HfSn₂S₂Te₂Se₂ (Cm) by rev-vdW-DF2 -> density of states within about 0.4 eV of the Fermi level 0.316 states/eV per atom
ZrPtSi₂ (P2₁/m), neutral silicon monovacancy (8-fold site), 32 atoms per supercell by PBEsol -> density of states within about 0.4 eV of the Fermi level 0.361 states/eV per atom
La₂Zn₅Sn (P2₁/m) by vdW-DF2 -> density of states within about 0.4 eV of the Fermi level 0.500 states/eV per atom
copper germanium telluride (Cu₂GeTe₃) (P1), neutral tellurium-on-germanium antisite defect (site 3 of 4), 24 atoms per supercell by r²SCAN -> density of states within about 0.4 eV of the Fermi level 0.362 states/eV per atom